amorphous In-Ga oxide (In:Ga = 2:1), O atom (of a hydroxyl; neighbours In at 2.13 Å (which has 6 O), In at 2.16 Å (6 O); H at 0.985 Å; 0.98 Å from the defect) at interstitial H (charge +1; as a hydroxyl; nearest metals In at 2.5 Å, In at 2.6 Å, In at 2.7 Å, In at 2.7 Å and Ga at 3.2 Å) by HSE06 on r²SCAN geometries (remark: such values missed their lab check; a learned potential made the glass) -> electric quadrupole coupling constant C_Q of the O-17 nucleus -5.60 MHz, η (EFG) 0.56
amorphous oxide of Ga and Zn in the atomic ratio 1:1, O atom (bonded to 2 Ga and 1 Zn at 1.85 to 2.11 Å), undefected host, quenched structure no. 6 by HSE06 on r²SCAN geometries (remark: such values missed their lab check; a learned potential made the glass) -> electric quadrupole coupling constant C_Q of the O-17 nucleus 5.13 MHz
amorphous oxide of In and Zn in the atomic ratio 2:1, O atom (bonded to 3 In and 1 Zn; 2.99 Å from the defect) at an O vacancy (charge 0; the missing O was bonded to 3 In and 1 Zn; nearest metals In at 2.0 Å, In at 2.1 Å, In at 2.5 Å, Zn at 2.8 Å and In at 3.0 Å) by DFT (r2SCAN) (remark: such values missed their lab check; a learned potential made the glass; it may ionize in a larger cell) -> electric quadrupole coupling constant C_Q of the O-17 nucleus 1.36 MHz, η (EFG) 0.84
a-InGaZnO (In:Ga:Zn = 1:3:6), O atom (bonded to 1 In, 1 Ga and 2 Zn; 3.15 Å from the defect) at an O vacancy holding two H (charge +2; as one H on metal and a hydroxyl; the missing O was bonded to 3 In and 1 Zn; nearest metals In at 2.2 Å, In at 2.4 Å, Zn at 2.5 Å, In at 3.1 Å and In at 3.2 Å) by DFT (r2SCAN) (remark: such values missed their lab check; a learned potential made the glass) -> electric quadrupole coupling constant C_Q of the O-17 nucleus -1.41 MHz, η (EFG) 0.76
amorphous In-Ga-Zn oxide (In:Ga:Zn = 3:2:1), O atom (neighbours Ga at 1.83 Å (which has 3 O), Ga at 1.88 Å (4 O), Zn at 2.01 Å (4 O); 1.74 Å from the defect) at an O vacancy (charge 0; the missing O was bonded to 1 In, 1 Ga and 1 Zn; nearest metals Zn at 2.1 Å, In at 2.3 Å, Ga at 2.5 Å, Ga at 2.6 Å and Zn at 3.2 Å) by LAK on r²SCAN geometries (remark: such values missed their lab check; a learned potential made the glass) -> electric quadrupole coupling constant C_Q of the O-17 nucleus 4.22 MHz, η (EFG) 0.32
amorphous oxide of Ga and Zn in the atomic ratio 1:5, O atom (bonded to 4 Zn; 2.77 Å from the defect) at an O vacancy (charge 0; the missing O was bonded to 4 Zn; nearest metals Zn at 1.6 Å, Zn at 1.7 Å, Zn at 1.9 Å, Zn at 2.4 Å and Zn at 3.1 Å) by DFT (r2SCAN) (remark: such values missed their lab check; a learned potential made the glass) -> electric quadrupole coupling constant C_Q of the O-17 nucleus -2.69 MHz, η (EFG) 0.61
amorphous In-Ga-Zn oxide (In:Ga:Zn = 10:1:1), O atom (bonded to 3 In and 1 Zn at 1.98 to 2.17 Å), defect-free, quenched sample 7 by DFT (r2SCAN) (remark: such values missed their lab check; a learned potential made the glass) -> electric quadrupole coupling constant C_Q of the O-17 nucleus 1.27 MHz, η (EFG) 0.70
amorphous oxide of Ga and Zn in the atomic ratio 5:1, O atom (bonded to 2 Ga and 1 Zn at 1.81 to 1.94 Å) (the lower in coupling of 2 such), undefected host, quenched structure no. 5 by DFT (r2SCAN) (remark: such values missed their lab check; a learned potential made the glass; the sign means little, as η is near 1) -> electric quadrupole coupling constant C_Q of the O-17 nucleus 4.86 MHz, η (EFG) 0.95
amorphous oxide of In and Ga in the atomic ratio 1:1, O atom (bonded to 3 Ga; 2.91 Å from the defect) at an O vacancy holding two H (charge +2; as one H on metal and a hydroxyl; the missing O was bonded to 3 Ga; nearest metals Ga at 1.9 Å, Ga at 2.0 Å, Ga at 2.4 Å, In at 3.3 Å and Ga at 3.3 Å) by HSE06 on r²SCAN geometries (remark: such values missed their lab check; a learned potential made the glass) -> electric quadrupole coupling constant C_Q of the O-17 nucleus 6.38 MHz
amorphous oxide of In and Ga in the atomic ratio 1:2, O atom (bonded to 1 In and 2 Ga; 2.85 Å from the defect) at interstitial H (charge +1; as a hydroxyl; nearest metals Ga at 2.5 Å, Ga at 2.6 Å, Ga at 2.8 Å, Ga at 2.9 Å and In at 3.1 Å) by LAK on r²SCAN geometries (remark: such values missed their lab check; a learned potential made the glass; includes a lasting rearrangement of the glass) -> electric quadrupole coupling constant C_Q of the O-17 nucleus 3.23 MHz
a-Ga₂O₃, O atom (bonded to 3 Ga; 2.99 Å from the defect) at an O vacancy holding one H (charge +1; as H on metal; the missing O was bonded to 3 Ga; nearest metals Ga at 1.7 Å, Ga at 1.9 Å, Ga at 2.3 Å, Ga at 3.0 Å and Ga at 3.7 Å) by LAK on r²SCAN geometries (remark: such values missed their lab check; a learned potential made the glass) -> electric quadrupole coupling constant C_Q of the O-17 nucleus 5.93 MHz
a-InGaZnO (In:Ga:Zn = 2:1:3), O atom (bonded to 1 In, 1 Ga and 2 Zn; 3.39 Å from the defect) at an O vacancy holding two H (charge +2; as one H on metal and a hydroxyl; the missing O was bonded to 1 Ga and 3 Zn; nearest metals Zn at 1.9 Å, Zn at 2.0 Å, Zn at 2.3 Å, Ga at 3.1 Å and Zn at 3.4 Å) by LAK on r²SCAN geometries (remark: such values missed their lab check; a learned potential made the glass) -> electric quadrupole coupling constant C_Q of the O-17 nucleus 1.71 MHz
amorphous In-Ga-Zn oxide (In:Ga:Zn = 1:2:1), O atom (bonded to 2 In and 1 Ga; 3.60 Å from the defect) at an O vacancy holding one H (charge -1; as H on metal; the missing O was bonded to 2 In and 1 Ga; nearest metals Zn at 1.6 Å, Ga at 1.7 Å, In at 2.3 Å, In at 2.5 Å and In at 3.7 Å) by LAK on r²SCAN geometries (remark: such values missed their lab check; a learned potential made the glass; metals trap two of the electrons, and in HSE06 such forms are almost never as stable as charge +1) -> electric quadrupole coupling constant C_Q of the O-17 nucleus 4.88 MHz
a-InGaZnO (In:Ga:Zn = 1:4:1), O atom (bonded to 3 In and 1 Ga; 2.66 Å from the defect) at interstitial H (charge -1; as H on metal; nearest metals Ga at 1.6 Å, Ga at 1.6 Å, Ga at 2.5 Å, Ga at 3.1 Å and Ga at 3.3 Å) by DFT (r2SCAN) (remark: such values missed their lab check; a learned potential made the glass; usually not the lowest form at this charge; includes a lasting rearrangement of the glass) -> electric quadrupole coupling constant C_Q of the O-17 nucleus 2.06 MHz, η (EFG) 0.48
amorphous phase of InGaZnO₄ (3 K/ps quench), O atom (bonded to 1 In and 2 Zn; 3.54 Å from the defect) at an O vacancy holding one H (charge -1; as H on metal; the missing O was bonded to 3 Ga; nearest metals Ga at 1.7 Å, Ga at 2.0 Å, Ga at 2.2 Å, Ga at 3.0 Å and Zn at 3.3 Å) by HSE06 on r²SCAN geometries (remark: such values missed their lab check; a learned potential made the glass; metals trap two of the electrons, and in HSE06 such forms are almost never as stable as charge +1) -> electric quadrupole coupling constant C_Q of the O-17 nucleus 4.45 MHz
a-InGaZnO (In:Ga:Zn = 2:1:1), O atom (bonded to 1 In, 1 Ga and 1 Zn; to 2 In, 1 Ga and 1 Zn without the defect; 2.52 Å from the defect) at an O vacancy with one H 2.9 Å away (charge -1; as H on metal; the missing O was bonded to 2 In, 1 Ga and 1 Zn; the metals nearest to the vacant site are Ga at 1.6 Å, In at 1.9 Å, Zn at 2.3 Å, In at 2.3 Å and Zn at 3.0 Å) by LAK on r²SCAN geometries (remark: such values missed their lab check; a learned potential made the glass; it may ionize in a larger cell; metals trap two of the electrons, and in HSE06 such forms are almost never as stable as charge +1) -> electric quadrupole coupling constant C_Q of the O-17 nucleus 5.50 MHz
amorphous oxide of In and Ga in the atomic ratio 1:5, O atom (bonded to 2 In and 1 Ga; 2.46 Å from the defect) at interstitial H (charge -1; as a hydroxyl; nearest metals Ga at 2.4 Å, In at 2.6 Å, Ga at 2.7 Å, Ga at 2.9 Å and Ga at 2.9 Å) by LAK on r²SCAN geometries (remark: such values missed their lab check; a learned potential made the glass; metals trap two of the electrons, and in HSE06 such forms are almost never as stable as charge +1) -> electric quadrupole coupling constant C_Q of the O-17 nucleus 4.69 MHz
amorphous In-Ga-Zn oxide (In:Ga:Zn = 3:1:1), O atom (bonded to 3 In; 2.78 Å from the defect) at interstitial H (charge -1; as a hydroxyl; nearest metals Ga at 2.5 Å, In at 2.6 Å, In at 2.6 Å, Ga at 2.6 Å and In at 3.1 Å) by HSE06 on r²SCAN geometries (remark: such values missed their lab check; a learned potential made the glass; metals trap two of the electrons, and in HSE06 such forms are almost never as stable as charge +1) -> electric quadrupole coupling constant C_Q of the O-17 nucleus 3.99 MHz
a-InGaZnO (In:Ga:Zn = 4:1:1), O atom (bonded to 3 In and 1 Ga; to 4 In and 1 Ga without the defect; 2.55 Å from the defect) at an O vacancy holding two H (charge +2; as one H on metal and a hydroxyl; the missing O was bonded to 3 In; nearest metals In at 2.1 Å, In at 2.1 Å, In at 2.2 Å, In at 3.0 Å and In at 3.5 Å) by DFT (r2SCAN) (remark: such values missed their lab check; a learned potential made the glass; the structure isn't a minimum in HSE06) -> electric quadrupole coupling constant C_Q of the O-17 nucleus 2.88 MHz, η (EFG) 0.58
amorphous oxide of In and Zn in the atomic ratio 1:2, O atom (bonded to 2 In and 1 Zn at 1.89 to 2.09 Å), undefected host, quenched structure no. 5 by HSE06 on r²SCAN geometries (remark: such values missed their lab check; a learned potential made the glass) -> electric quadrupole coupling constant C_Q of the O-17 nucleus 4.88 MHz
amorphous In-Ga oxide (In:Ga = 3:1), O atom (bonded to 2 In and 1 Ga at 1.87 to 2.24 Å), defect-free, quenched sample 6 by DFT (r2SCAN) (remark: such values missed their lab check; a learned potential made the glass) -> electric quadrupole coupling constant C_Q of the O-17 nucleus 4.12 MHz, η (EFG) 0.77
a-InGaZnO (In:Ga:Zn = 2:1:2), O atom (bonded to 2 In, 1 Ga and 1 Zn; 3.39 Å from the defect) at an O vacancy holding one H (charge -1; as H on metal; the missing O was bonded to 3 In and 1 Ga; nearest metals Ga at 1.8 Å, In at 2.2 Å, In at 2.4 Å, In at 2.5 Å and Ga at 3.4 Å) by DFT (r2SCAN) (remark: such values missed their lab check; a learned potential made the glass; it may ionize in a larger cell; metals trap two of the electrons, and in HSE06 such forms are almost never as stable as charge +1; the sign means little, as η is near 1) -> electric quadrupole coupling constant C_Q of the O-17 nucleus 1.33 MHz, η (EFG) 0.98
amorphous oxide of Ga and Zn in the atomic ratio 2:1, O atom (bonded to 2 Ga and 2 Zn at 1.88 to 2.13 Å) (the lower in coupling of 2 such), undefected host, quenched structure no. 3 by HSE06 on r²SCAN geometries (remark: such values missed their lab check; a learned potential made the glass) -> electric quadrupole coupling constant C_Q of the O-17 nucleus -2.71 MHz
a-InGaZnO (In:Ga:Zn = 1:1:2), O atom (bonded to 2 In and 2 Zn; 3.48 Å from the defect) at an O vacancy (charge 0; the missing O was bonded to 1 In, 1 Ga and 2 Zn; nearest metals Ga at 1.6 Å, In at 1.6 Å, Zn at 2.7 Å, Zn at 2.9 Å and Ga at 3.1 Å) by LAK on r²SCAN geometries (remark: such values missed their lab check; a learned potential made the glass; the sign means little, as η is near 1) -> electric quadrupole coupling constant C_Q of the O-17 nucleus 3.79 MHz
amorphous In-Ga-Zn oxide (In:Ga:Zn = 2:3:1), O atom (bonded to 1 In and 3 Ga at 1.87 to 2.29 Å), defect-free, quenched sample 4 by HSE06 on r²SCAN geometries (remark: such values missed their lab check; a learned potential made the glass) -> electric quadrupole coupling constant C_Q of the O-17 nucleus 2.21 MHz
amorphous oxide of Ga and Zn in the atomic ratio 1:2, O atom (bonded to 1 Ga and 3 Zn at 1.84 to 2.09 Å) (the higher in coupling of 2 such), undefected host, quenched structure no. 5 by DFT (r2SCAN) (remark: such values missed their lab check; a learned potential made the glass) -> electric quadrupole coupling constant C_Q of the O-17 nucleus -2.69 MHz, η (EFG) 0.44